Crystal & Symmetry & Case & observed & Functional & Remark & Result \\
\hline
Mg3InAlO6 & R3m & N substituting for O (site 3 of 6), 1 in 18 & - & mBJ & - & cell spin magnetic moment 1 Bohr magnetons; highest spin moment of any atom 0.596 Bohr magnetons \\
Al2PSb & I-42d & - & - & RS-DDH & - & calculated maximum gap around the Fermi energy 1.800 eV; calculated occupied-unoccupied gap 1.800 eV \\
orthorhombic Ag$_{2}$CuAl$_{4}$ & Imm2, #44 & (0 1 0) surface, 5.8 Å thick film & - & HSE06 & doubtful: it includes the strain energy of another functional's geometry & γ$_{surf}$ 1.0 J/m^2 \\
orthorhombic VIr & - & - & - & BLYP & - & calculated bandgap energy 0.0 eV \\
cubic CsYbBr$_{3}$ & - & I$_{Br}$ center, 1/24 substitution & - & r2SCAN & - & substitution energy 0.7 eV \\
orthorhombic ordered In$_{0.25}$Al$_{0.75}$P$_{0.5}$Sb$_{0.5}$ & Cmm2, #35 & - & - & HSE06 & - & calculated maximum gap around the Fermi energy 1.143 eV; calculated occupied-unoccupied gap 1.143 eV \\
monoclinic ordered Sc$_{2}$S$_{2.5}$Se$_{0.5}$ & C2/m, #12 & - & - & SevenNet-0 (machine-learned potential) & - & arithmetic mean of the Voigt and Reuss shear moduli 23.70 GPa; aggregate Young's modulus Y (VRH) 59.88 GPa; Poisson's ratio (Hill) 0.263; polycrystalline longitudinal elastic wave velocity v$_{l}$ 4.890 km/s; v$_{t}$ (polycrystal) 2.772 km/s; Θ$_{D}$ (elastic) 324.7 K \\
tetragonal Mg$_{3}$AuZn$_{2}$ & P4/mmm, #123 & (1 1 0) surface, 7.0 Å thick film & - & BEEF-vdW & - & E$_{vac}$ − E$_{F}$ 4.2 eV \\
Mg2SiO4 & Cmc21 & Mo substituting for Si, 1 in 6 & undoped Mg2SiO4 (forsterite, Pnma): band gap 8.7 eV (300 K, normal-incidence specular reflectance) & mBEEF & doubtful & calculated maximum gap around the Fermi energy 1.392 eV \\
rhombohedral ordered In$_{0.5}$Ga$_{1.5}$NSb & R3m, #160 & - & - & PET-MAD-S 1.6 (machine-learned potential) & - & compression modulus 72 GPa \\
tetragonal HfPd$_{4}$In$_{3}$ & I4/mmm, #139 & - & - & PBEsol & - & wavenumber of the lowest-lying optical phonon at the Brillouin zone centre (negative if imaginary) 66.66 cm^-1 \\
rhombohedral Fe$_{4}$Ni$_{3}$ & R3m, #160 & (11-20) surface, 4.9 Å thick film & - & PBEsol & - & γ$_{surf}$ 2.7 J/m^2 \\
cubic TmIn$_{3}$ & Pm-3m, #221 & (1 1 1) surface, 5.3 Å thick film & - & PBEsol & - & γ$_{surf}$ 0.8 J/m^2 \\
V4Rh5 & I4/mmm & - & - & PBEsol & - & mean atomic volume 13 Å³/atom \\
monoclinic Hf$_{3}$CoSi$_{3}$ & C2/m, #12 & Al$_{Si}$ center (next to 3 Co, 5 Hf and 1 Si), 1/18 substitution & - & r2SCAN & - & electronic DOS in a window of about ±0.4 eV centered on the Fermi energy 0.479 states/eV per atom \\
monoclinic Ba$_{2}$MgAgAl$_{4}$ & C2/m, #12 & - & - & HSE06 & - & mean atomic volume 29 Å³/atom \\
NaCl-type americium phosphide & - & (1 1 0) surface, 8.0 Å thick film & - & r2SCAN & - & electronic DOS in a window of about ±0.2 eV centered on the Fermi energy 1.299 states/eV per atom; spin polarization near the Fermi level 99.64 %; highest spin moment of any atom 6.439 Bohr magnetons \\
rhombohedral La$_{2}$Rh$_{3}$Au & R-3m, #166 & neutral Vac$_{Au}$ center, 24 atoms per supercell & - & r2SCAN+SOC & - & electronic DOS in a window of about ±0.4 eV centered on the Fermi energy 0.656 states/eV per atom \\
orthorhombic Y$_{3}$Rh & Pnma, #62 & (1 0 0) surface, 7.1 Å thick film & - & PBEsol & - & electronic DOS in a window of about ±0.2 eV centered on the Fermi energy 1.441 states/eV per atom \\
monoclinic Pb$_{6}$S$_{5}$Te & P2/m, #10 & (1 1 0) surface, 3.7 Å thick film & - & LDA & - & γ$_{surf}$ 0.6 J/m^2 \\
orthorhombic SrAu$_{2}$SnSe$_{4}$ & I222, #23 & - & - & HSE06 & - & calculated direct band gap 1.059 eV \\
monoclinic Sr$_{2}$GaSbP & P2$_{1}$/m, #11 & (1 0 0) surface, 13.9 Å thick film & - & mBEEF & - & electronic DOS in a window of about ±0.2 eV centered on the Fermi energy 0.363 states/eV per atom \\
monoclinic CuBSSe & Cc, #9 & - & - & HSE06 & - & enthalpy of formation -0.3 eV per atom \\
triclinic GaSH & P1, #1 & As$_{S}$ center (site 1 of 2), 1/8 substitution & - & r2SCAN+D3(BJ) & - & unit cell dimension a 3.642 Å; b 3.643 Å; lattice constant c 9.937 Å; mean distance between the dopant and its 3 nearest neighbours 2.369 Å; change in cell volume per atom 1.409 % \\
rhombohedral RaSrBr$_{4}$ & R-3m, #166 & neutral Vac$_{Br}$ center (4-fold site), 24 atoms per supercell & - & r2SCAN & - & cell spin magnetic moment 0.999 Bohr magnetons; highest spin moment of any atom 0.027 Bohr magnetons \\
tetragonal ordered Zr$_{0.75}$Ti$_{0.25}$N & I4/mmm, #139 & - & - & LDA & - & electronic DOS in a window of about ±0.2 eV centered on the Fermi energy 0.376 states/eV per atom \\
NbMo$_{4}$ & - & (010) slab, film thickness ~9 Å, {110}-oriented with respect to the parent cubic axes & - & PBEsol & - & unit cell dimension a 3.154 Å; b 22.26 Å; nearest-neighbor distance averaged over all atoms 2.666 Å; out-of-plane distance between the outermost atoms 6.796 Å \\
orthorhombic V$_{4}$NiGa & Cmmm, #65 & (0 1 0) surface, 12.4 Å thick film & - & HSE06 & - & calculated bandgap energy 0.0 eV \\
tetragonal ordered SrPd$_{2}$P$_{1.5}$Sb$_{0.5}$ & P-4m2, #115 & neutral Sb$_{i}$ center, 30 atoms per supercell & - & HSE06 & - & electronic DOS in a window of about ±0.4 eV centered on the Fermi energy 0.286 states/eV per atom \\
W3Cr & Fm-3m & - & - & r2SCAN+rVV10 & doubtful: it includes the strain energy of another functional's geometry & enthalpy of formation 0.1 eV per atom \\
HfVAu4 & P4/mmm & (101) surface, 12.8 Å film & - & LDA & - & E$_{vac}$ − E$_{F}$ 4.8 eV \\
hexagonal SrHSBr & P6$_{3}$mc, #186 & (11-20) surface, 9.3 Å thick film & - & PBEsol & - & ionization potential 6.1 eV \\